Simulation summary

| crystal | space group | system | functional | remark | result |
|---|---|---|---|---|---|
| monoclinic HfO2 | P21/c | interstitial Ir, net spin 0 μB at charge +3 and 1 μB at charge +2 | DD-r2SCAN + one-dimensional multiphonon theory with HSE06 coupling | a lower electronic state was found; from an extrapolated curve; other routes probably dominate; such values missed their lab check badly, and real capture can be far faster | direct multiphonon capture cross-section at 300 K (electron capture at charge +3) 3.3e-22 cm² |
| diamond cubic Si | Fd-3m | interstitial Cu, net spin 0 μB at charge +1 and 1 μB at charge 0 | r2SCAN + one-dimensional multiphonon theory with HSE06 coupling | depends on the cell's size; other routes probably dominate; such values missed their lab check badly, and real capture can be far faster | direct multiphonon capture cross-section at 300 K (electron capture at charge +1) 2.1e-15 cm² |
| wurtzite GaN | P63mc | Ni on Ga's site, net spin 3 μB at charge 0 and 2 μB at charge -1 | DD-r2SCAN + one-dimensional multiphonon theory with HSE06 coupling | other routes probably dominate; such values missed their lab check badly, and real capture can be far faster | direct multiphonon capture cross-section at 300 K (hole capture at charge -1) 7.9e-19 cm² |
| beta-Si3N4 | - | Au interstitial, overall spin moment 1 μB when the defect charge is 0, 0 μB when it is -1 | DD-r2SCAN + one-dimensional multiphonon theory with HSE06 coupling | such values missed their lab check badly, and real capture can be far faster | direct multiphonon capture cross-section at 300 K (electron capture at charge 0) 2.4e-23 cm² |
| 4H-SiC | P6_3mc, no. 186 | Ag dopant on a Si site, at a hexagonal (h) Si lattice site, total spin moment 2 μB in the -1 charge state and 1 μB in the -2 charge state | DD-r2SCAN + one-dimensional multiphonon theory with HSE06 coupling | the spin is unsure; from an extrapolated curve; other routes probably dominate; such values missed their lab check badly, and real capture can be far faster | direct multiphonon capture cross-section at 300 K (electron capture at charge -1) 1.1e-22 cm² |
| alpha-Al2O3 | - | Fe dopant on an Al site, total magnetic moment 4 μB for q = +1 and 5 μB for q = 0, metastable configuration at q = +1 | HISS + one-dimensional multiphonon theory with HSE06 coupling | other routes probably dominate; such values missed their lab check badly, and real capture can be far faster | direct multiphonon capture cross-section at 300 K (hole capture at charge 0) 1.2e-18 cm² |
| InGaZnO4 | P2/m, no. 10 | vacancy–Li defect pair (V_In–Li_Zn), ordered cation arrangement, at the In site with 6 O nearest neighbours, mean distance 2.19 Å, net magnetization 2 μB in charge state -2 and 1 μB in charge state -3 | r2SCAN + one-dimensional multiphonon theory with HSE06 coupling | one charge is never the lowest (negative U); the pair isn't bound at some charges; from an extrapolated curve; near or past the s-wave limit, so it only shows fast capture; such values missed their lab check badly, and real capture can be far faster | direct multiphonon capture cross-section at 300 K (hole capture at charge -3) 2.8e-14 cm² |
| monoclinic ZrO2 | P2_1/c, no. 14 | H interstitial, overall spin moment 0 μB when the defect charge is +1, 1 μB when it is 0 | HISS + one-dimensional multiphonon theory with HSE06 coupling | one charge is never the lowest (negative U); from an extrapolated curve; near or past the s-wave limit, so it only shows fast capture; such values missed their lab check badly, and real capture can be far faster | direct multiphonon capture cross-section at 300 K (electron capture at charge +1) 1.3e-13 cm² |